Within r²SCAN+rVV10//rev-vdW-DF2, the reaction (CH3)2NNH2* → CH3N(CH2)NH2* + H* on Rh(111) precovered with 1.9 (EtCp) per nm² (1.57 nm² cell) (remark: the same calculation in rev-vdW-DF2 missed its lab check on clean surfaces' barriers; the slab's lower magnetic state isn't used) is found to have a forward barrier E$_a$,fwd, referenced to the adsorbed reactant of 0.73 eV. Within LDA, antipolar orthorhombic (Pbca) HfO2 with Al on 6.25% of the cation sites and Mo on 3.12% of the cation sites (stress-free, one quasi-random Hf29Al2MoO64 cell) (remark: not checked against measurements) is found to have a smallest pseudocubic lattice constant of 4.921 Å, a pseudocubic lattice parameter b$_{pc}$, with a$_{pc}$ ≤ b$_{pc}$ ≤ c$_{pc}$ of 4.983 Å and a longest pseudocubic lattice parameter of 5.148 Å. an O vacancy near the interface of amorphous Al2O3 on monolayer WSe2 (5.8 Å into the amorphous Al2O3 from interface 1, total charge +1, reaction: H in the O vacancy → the vacancy + H on a nearby anion) was studied in r²SCAN+rVV10 + harmonic transition-state theory (remark: one path at one site in one model; only H's modes are counted; no tunnelling; not checked against measurements), where its hydrogen-to-deuterium isotope effect on the forward reaction rate at 125 °C equals 1.8 and its hydrogen-to-deuterium isotope effect on the forward reaction rate at 400 °C equals 1.5. Within PBEsol on HSE06 geometries, Y on Hf's site next to Y on Hf's site in monoclinic HfO2 in P21/c (charge -1, spin 1/2, about C1 symmetry, nucleus: Hf with 7 O at 2.04 to 2.26 Å, 3.89 Å from the atom with the most spin) (remark: a lower, rearranged state exists) is found to have a N↑ − N↓ in the atom's Voronoi cell of -0.001 electrons. Within r2SCAN, an O atom (bonded to 1 In, 1 Ga and 1 Zn; 3.78 Å from the defect) at an O vacancy (charge 0; the missing O was bonded to 1 In, 1 Ga and 1 Zn; nearest metals Zn at 1.6 Å, Ga at 1.6 Å, In at 2.2 Å, Ga at 3.2 Å and Ga at 3.7 Å) in a-InGaZnO (In:Ga:Zn = 3:2:1) (remark: such values missed their lab check; a learned potential made the glass) is found to have a ¹⁷O quadrupole coupling C_Q (eQV_zz/h) of 4.83 MHz and a quadrupolar asymmetry parameter η$_Q$ of 0.67. A surface O atom (bonded to H and Si, and to S of the adsorbate; donating an H bond to O; 0.2 Å below the adsorbate-free surface's top heavy atom) beside adsorbed atomic S on α-SiO$_2$(0001) (quartz) with 9.7 geminal Si–OH groups per nm² (adsorbed at a surface density of 0.70 × 10¹⁴ per cm²) was studied in r²SCAN on r²SCAN+rVV10 geometries (remark: at best metastable, as a reacted form is lower), where its net Bader charge of the oxygen atom in the ground state equals -1.38 e and its final-state partial charge on O from Bader analysis, including the charge of the core hole equals -0.84 e. Within LAK with a full core hole on r²SCAN geometries, an O atom (neighbours Zn at 1.95 Å (which has 4 O), Zn at 1.99 Å (4 O), In at 2.07 Å (5 O), In at 2.20 Å (6 O)) in amorphous In-Ga-Zn oxide (In:Ga:Zn = 4:1:1) (defect-free, quenched sample 6, 1 eV broadening, energy scale calibrated to ZnO's measured peak) (remark: not checked against measurements; a learned potential made the glass) is found to have a peak absorption cross section at the oxygen K edge (1st peak out of 2) of 1.26 Mb and an O K-edge XANES peak height (absolute cross section, 2nd of 2 peaks) of 0.68 Mb. Ir(hfac)(CO)$_2$ + SiH$_2$Cl$_2$ → Ir(SiH$_2$Cl)(hfac)Cl(CO)$_2$ (gas phase, oxidative addition) (hfac: hexafluoroacetylacetonate) was studied in ωB97X-D3(BJ), where its Si···Cl separation in the product after cleavage of this bond equals 3.06 Å, its Mayer bond order of the broken Si-Cl bond in the product equals 0.11, its newly formed Ir–Si bond distance in the product equals 2.35 Å, its MBO of the newly formed Ir–Si bond in the product equals 0.86, its newly formed Ir–Cl bond distance in the product equals 2.33 Å and its MBO of the newly formed Ir–Cl bond in the product equals 0.77. Within r²SCAN+rVV10, the reaction Si-H + H2S → Si-SH + H2 of one molecule with one Si-H bond in a-SiC:H with 42 at.% H (modeled as Si$_{40}$C$_{44}$H$_{60}$) (at one 1.49 Å Si–H bond selected for a low product energy, attacked Si coordinated by 1 H and 3 C, leaving H by 1 Si) (remark: not checked against measurements; the glass is a bond-switching model) is found to have an encounter complex energy relative to the infinitely separated molecule and glass of 0.65 eV. Within LAK on r²SCAN geometries, an O atom (bonded to 4 In; 3.52 Å from the defect) at an O vacancy holding one H (charge +1; as H on metal; the missing O was bonded to 4 In; nearest metals In at 2.0 Å, In at 2.4 Å, In at 2.5 Å, In at 2.6 Å and In at 3.4 Å) in amorphous-phase In$_2$O$_3$ (remark: such values missed their lab check; a learned potential made the glass) is found to have a ¹⁷O quadrupole coupling C_Q (eQV_zz/h) of -1.03 MHz. A phosphorus interstitial defect (P$_\text{i}$) in ordered Mg$_{0.75}$Cd$_{0.25}$Te in P-43m, cubic (alloy with ordered site occupancies) was studied in G₀W₀@r²SCAN + r²SCAN+rVV10 relaxation energies (remark: a lower state may be missing; the guest may have taken a host atom's site; spin-orbit coupling matters here, and is left out; a charge may not be stable; an unsure finite-size correction; the host's gap may be too narrow; not converged with the cell's size; not checked against measurements), where its (3+/+) defect level above the top of the valence band equals 0.47 eV. Within PBEsol, solute Ca at a Σ = 3 (110) twist boundary in BCC Mo (A = 0.84 nm² per solute) (remark: only its sign in r2SCAN was checked against measurements) is found to have a free-surface minus interface segregation energy per solute atom (Rice-Wang, negative = embrittling), with the most stable site on either fracture surface of -3.75 eV. A Ga atom (bonded to 5 O at 1.85 to 2.03 Å) in amorphous InGaO_x (In/Ga = 2/1) (pristine structure from quench run 6) was studied in LAK on r²SCAN geometries (remark: such values missed their lab check; a learned potential made the glass), where its gallium-71 quadrupolar coupling C_Q equals 10.1 MHz. The etch step (*Si)2(*SiH)Si• + Br2(g) → (*Si)2(*SiH)SiBr + Br(g) (the dangling bond taking Br from Br2) on Si(100)-2×1 with the dangling bond of every dimer atom saturated by one H (1.18 nm² surface cell) was studied in HSE06-D3(BJ)//r²SCAN+rVV10 (remark: this method missed its lab check on barriers; its electronic state is in doubt; no saddle was found; semilocal DFT tends to lower or remove radicals' barriers), where its overall reaction barrier, taken as the greatest climb from any state to a later one on the energy profile including desorption equals 0.51 eV. Within CCSD(T)//ωB97X-D3(BJ), the gas-phase reaction B(CH$_3$)$_3$ + HBr → BBr(CH$_3$)$_2$ + CH$_4$ is found to have an enthalpy of reaction at 298 K of -90.4 kJ/mol. Within HSE06 on r²SCAN+rVV10 geometries, rutile TiO$_2$ with 1 Ti replaced by V and 1 O by N in a supercell of 16 formula units (most stable ordering identified (Cm), optimized at zero stress) (remark: not checked against measurements) is found to have a calculated bandgap energy of 3.18 eV.